Calculated properties

Compound & Symmetry & Case & Theory & Remark & Result \\
\hline
Ga$_{3}$AlAsBi$_{3}$ & Pmm2 & - & HSE & doubtful: it includes the strain energy of another functional's geometry & energy of formation -0.13 eV per atom \\
CsRb2NbSe3Te & Cm & +3% uniaxial strain along [010] & HISS & - & calculated smallest direct gap 2.934 eV; energy relative to the unstrained cell 1.439 meV/atom; uniaxial stress, positive in tension 0.365 GPa \\
Pd$_{2}$Ag$_{2}$Al & Fmmm & - & GGA-PBEsol & - & density of states within about 0.4 eV of the Fermi level 0.275 states/eV per atom \\
InSb$_{3}$SSe$_{5}$ & Cm & - & PET-OMAD-S+D3(BJ) (machine-learned potential) & - & shear modulus (Hill average) 22.67 GPa; Young's modulus (Hill average) 58.79 GPa; highest zone-centre vibration of the computed cell 211.7 cm⁻¹; Poisson's ratio (Hill average) 0.297 \\
Al$_{4}$Te$_{3}$SeAt$_{4}$ & P1 & at a pressure of 2 GPa & r2SCAN+D3(BJ) & - & lowest optical phonon at the zone centre (negative if imaginary) 29.15 cm⁻¹ \\
In$_{2}$Ga$_{3}$Al$_{2}$P$_{7}$ & R3m & - & r²SCAN & - & hole mass (harmonic mean over directions) 0.348 m_e \\
VTaMoRu & P4mm & - & GGA-PBEsol & - & density of states within about 0.2 eV of the Fermi level 0.463 states/eV per atom; mean Fermi velocity 3.751 10⁵ m/s; shear modulus (Hill average) 108.1 GPa; Young's modulus (Hill average) 284.5 GPa; elastic constant C11 448.5 GPa; elastic constant C12 160.0 GPa \\
RbCs3KF5 & Cm & - & HSE & - & mean electron mass 0.45 electron masses \\
BeZn$_{3}$S$_{4}$ & I$\bar{4}$2m & - & GGA-PBEsol & - & energy of formation -0.88 eV per atom \\
YSc$_{2}$InN$_{4}$ & Pmmm & - & PET-OMat-S (machine-learned potential) & - & shear modulus (Hill average) 107.4 GPa; Young's modulus (Hill average) 266.2 GPa; Poisson's ratio (Hill average) 0.239; longitudinal speed of sound in a polycrystal 7.421 km/s; transverse speed of sound in a polycrystal 4.344 km/s; elastic Debye temperature 613.9 K \\
InCu$_{2}$Sn$_{4}$ & R$\bar{3}$m & biaxial ε$_{∥}$ = +1%, (11$\bar{2}$0) plane & r²SCAN & - & lattice constant c 28.17 Å; density 7.335 g/cm³; mean distance to the nearest neighbour 2.754 Å; shortest distance from In to its first shell of neighbours 2.818 Å; longest distance from In to its first shell of neighbours 3.138 Å; strain normal to the (11-20) plane -1.047 % \\
Nb$_{5}$Ni & Cmmm & (001) plane strained biaxially by +2%, remaining dimensions unchanged & MACE-MPA-0 (machine-learned potential) & - & lowest optical phonon at the zone centre (negative if imaginary) 79.68 cm⁻¹ \\
TaNiRhZn & I$\bar{4}$m2 & in the TaIrRhZn lattice & GGA-PBEsol & - & net moment 0.00 μB per atom \\
NbTiN & P31m & on the lattice of NbVN & GGA-PBEsol & - & resistivity from phonons at 300 K (in the basal plane) 52.91 μΩ cm; resistivity from phonons at 300 K (along c) 44.23 μΩ cm; electron-phonon coupling constant λ 0.235; electrons' mean free path at 300 K 6.268 nm \\
PbHgBr$_{2}$I$_{2}$ & C2/m & - & HSE06+D3(BJ) & - & volume 34.3 Å³ per atom \\
Li2RaSiSe4 & I-42m & - & GGA-PBEsol & - & hole mass (harmonic mean over directions) 0.739 m_e; shear modulus (Hill average) 17.65 GPa; Young's modulus (Hill average) 45.68 GPa; elastic constant C11 63.25 GPa; elastic constant C12 31.74 GPa \\
Hf$_{3}$ScTi$_{4}$As$_{4}$ & I4mm & - & MACE-MPA-0 (machine-learned potential) & - & lowest optical phonon at the zone centre (negative if imaginary) 78.87 cm⁻¹ \\
Mg$_{2}$HfZrN$_{4}$ & P2/m & biaxial ε$_{∥}$ = +3.6%, (010) plane & HSE & - & calculated band gap 1.97 eV \\
VTaNb & I4mm & - & r²SCAN & - & energy of formation 0.04 eV per atom \\
Cu$_{2}$CrS$_{4}$ & P$\bar{4}$2m & (001) plane strained biaxially by +2%, remaining dimensions unchanged & r²SCAN & - & calculated smallest direct gap 0.601 eV \\
Ba$_{2}$CaGaO & P4/mmm & - & r²SCAN & - & volume 28.9 Å³ per atom \\
Au$_{3}$Ag & I4/mmm & - & GGA-PBEsol & - & resistivity times mean free path, ρλ (in the basal plane) 9.329 10⁻¹⁶ Ω m²; resistivity times mean free path, ρλ (along c) 8.975 10⁻¹⁶ Ω m² \\
KTaAs$_{2}$ & I$\bar{4}$2d & - & PET-MAD-S 1.6 (machine-learned potential) & - & volume 33.9 Å³ per atom \\
ReMo$_{2}$Mn & F$\bar{4}$3m & - & r²SCAN & not the ground state; doubtful & net moment 0.54 μB per atom \\